Simulation summary

RPBE ΔSCF on r2SCAN+rVV10 geometries run on clean (110)-oriented RuAl surface, surface Ru atom (bonded to H, 6 Al and 4 Ru, and to Si of the adsorbate; 0.1 Å above the adsorbate-free surface's top heavy atom; one of 2 alike) beside reacted SiH2(NMe2)2 (split into C4H12N2Si (on Al and Ru) and 2 × H (on Ru)), adsorption density 1.00 nm⁻² (remark: its lab check passed, but had no case like this; other products may be lower) finished: ΔBE(Ru 3d5/2) vs. the substrate peak = 0.23 eV